Computed values

* Sb4Te5Se, two-dimensional crystal: PBE+D3 energy of mixing from Sb2Se3 and Sb2Te3 as such sheets -4.931 meV/atom